DFT results

Task: estimate the r2SCAN result for intermetallic CrCoIr<sub>6</sub> in #123.
Answer: saturation magnetization 0.17 T and DOS spin polarization at E<sub>F</sub> -27 %

Task: estimate the r2SCAN result for intermetallic Ni<sub>2</sub>TiIn in #123.
Answer: principal component of the electric field gradient at the nickel site -4.87 ×10²¹ V/m², EFG asymmetry (Ni) 0.00, absolute value of eQV_zz/h at the nickel nucleus 19.1 MHz, frequency of the uppermost Ni NQR line 9.54 MHz, principal component of the electric field gradient at the titanium site 2.74 ×10²¹ V/m² and EFG asymmetry (Ti) 0.00

Q: What does r2SCAN give for the barium palladium phosphide BaPd<sub>3</sub>P<sub>2</sub> in #12?
A: The mean Ba Bader volume is 25.9 Å3, the mean Pd Bader volume is 17.5 Å3 and the mean P Bader volume is 19.6 Å3.

Q: What does r2SCAN give for La4RhGe in C2/c?
A: The L* is 79, the CIE 1976 a* coordinate is -1, the b* is 4 and the CIE 1976 a,b chroma is 4.

Q: What does r2SCAN give for intermetallic SrLaAgZn in #216?
A: The volume-normalised absorption cross-section of a small spherical particle in water over 400–700 nm is 32 μm²/μm³ and the volume-normalised absorption cross-section of a small spherical particle in water over 700–1350 nm is 8.4 μm²/μm³.

Q: What does r2SCAN give for In3O4 in Fd-3m (remark: metallic, and in good metals electrons carry most of the heat)?
A: The B/G is 4.02, the v<sub>l</sub> is 5.27 km/s, the transverse acoustic velocity is 2.28 km/s, the mean acoustic wave velocity is 2.57 km/s, the Debye temp. is 316 K and the amorphous limit of the lattice thermal conductivity is 0.93 W/(m K).

Q: What does r2SCAN give for Mn3Pt in I4/mmm?
A: The heat of formation is -0.48 eV per atom.

Q: What does r²SCAN+U+rVV10 shifted to the HSE06 gap give for the cadmium manganese iodide CdMn<sub>3</sub>I<sub>8</sub> in #166?
A: The n(0) is 2.18, the optical dielectric constant is 4.76, the optical constant n at 589 nm is 2.27, the Δn (long-wavelength limit) is 0.055, the Δn at 589 nm is 0.069 and the energy at which direct absorption first reaches 1 per micrometre is 3.27 eV.